Computed values

| formula | symmetry | functional | result |
|---|---|---|---|
| Ag3UCl8 | C222 | r²SCAN+U shifted to the HSE06 gap | refractive index at 589 nm (along a) 2.01; refractive index at 589 nm (along b) 1.98; refractive index at 589 nm (along c) 2.08 |
| PbAl2Sb2O7 | R32 | r2SCAN meta-GGA | volume 16.3 Å³ per atom |